Calculated properties

| crystal | case | theory | remark | result |
|---|---|---|---|---|
| one V atom on suspended single-layer 1H-MoTe2 containing one Mo vacancy | - | RPBE on r²SCAN+rVV10 geometries | not checked against measurements; a trap on the path costs more to leave; leaving the opening costs more | barrier to pass through the sheet from where it lands 0.01 eV |
| SiO2 (amorphous, surface OH: 4.1 nm⁻²) | band of the twist of CH2 bonded to C and N (mixed with the umbrella of CH3 bonded to C; the higher in wavenumber of 2 such; one mode per cell) at the reacting site after the step O-H* + SiMe3(NEt2) → O-SiMe2(NEt2)* + CH4, 1.5 nm² cell | r²SCAN+rVV10 | one small patch, and a learned potential made the glass; the product may have lower forms | share of the named motion in the band 61 % |
| gaseous Mg(NHMe)(NEtMe) | name: (ethylmethylamido)(methylamido)magnesium | G0W0@ωB97X-D3(BJ)//ωB97X-D3(BJ) | - | binding energy of occupied level 1 (counted from the highest, with levels of like energy grouped) 7.6 eV |
| cleavage of the Si–N bond of the silicon nitride cluster model Si(OH)3-NHSi(OH)3 by H3PO4 in aqueous solution | 3 further explicit waters, etchant at 1 mol/L, associative path | ωB97M-V/C-PCM//B3LYP-D4 | this method missed its lab check; ωB97M-V's Si-N barriers are far below those from measured etch rates | log10 of the Eyring rate per bond in s⁻¹ (25 °C, 1 mol/L of etchant) 7.1 |